Crystal & Space group & Case & Theory & Calculated band gap [eV] \\
\hline
(001)-oriented VPd surface & No. 129 & 5.9 Å thick film & HSE06 & 0.0 \\
MgS2 & Pa-3 & (001) surface, 12.1 Å film & PBEsol & 2.3 \\
RuPdGa2 & - & (110) film, about 9 Å thick & HISS & 0.0 \\
(11$\bar{2}$0)-oriented Sr$_{2}$NH surface & No. 166 & 13.2 Å thick film & HISS & 1.8 \\
(110)-oriented Co$_{3}$Ga$_{2}$ surface & No. 123 & 7.9 Å thick film & HSE03 & 0.0 \\
(11$\bar{2}$0)-oriented Cu$_{6}$Al surface & No. 166 & 3.9 Å thick film & HISS & 0.0 \\
AgMnO$_{4}$ & No. 14 & - & GW (G0W0 from PBE) & 1.7 \\
CaYS2 & - & (110) film, about 11 Å thick ({100} on the underlying cubic axes) & HSE06 & 0.0 \\